Calculated properties

Crystal; Symmetry; Theory; Result
ThRe2Al10; Cmcm; r²SCAN; "energy width of the hyperbolic regime 0.00 eV; C*ab 1; lightness in CIE L*a*b* colour space 81; a* (redness/greenness) -1; b* (yellowness/blueness) 1; minimum principal-axis plasma energy ħω_p,min 2.12 eV"
V-phase Sc2AlSi2; -; r²SCAN; "unscreened plasma frequency ωp from the r²SCAN functional 3.33 eV; ρ(300 K) for 8 nm × 8 nm wire from r2SCAN 45.3 μΩ-cm; phonon-limited resistivity at 77 K from the Ziman formula (r2SCAN) 2.36 μΩ-cm; r2SCAN Drude scattering time τ at room temperature 16.5 fs; temperature coefficient of the phonon-limited resistivity at room temperature 0.408 % per K; resistivity ratio of the least conductive to the most conductive direction at the r2SCAN level 1.20"